Computed values

A Pb atom occupying a Hf lattice site in baddeleyite-type HfO₂ (spin magnetic moments of 0 and 1 μB in charge states 0 and -1, respectively) was studied in DD-r2SCAN (remark: one charge is never the lowest (negative U); the host also self-traps holes; such barriers missed their lab check, and real ones can be far lower), where its E_b,p (classical, CC diagram, q = -1 before capture) equals 1.79 eV and its Marcus activation energy for hole capture by the defect in charge state -1 equals 1.35 eV. Within ωB97M-V//r2SCAN+rVV10, the reaction OH* + PhCOOH → C7H5O2* + H2O (PhCOOH = benzoic acid) on methyl-terminated amorphous SiO₂ with residual OH (2.8 Si-CH₃ and 1.4 OH per nm²), a model of SiOCH (lateral cell area: 1.45 nm²) (remark: not checked against measurements; one patch of a glass that a learned potential made; the slab may have a lower form) is found to have a ΔE, separated reactants → adsorbed products of -0.58 eV, an energy of the separated products relative to the separated reactants of -0.11 eV and an energy cost of desorbing the volatile by-product of 0.46 eV.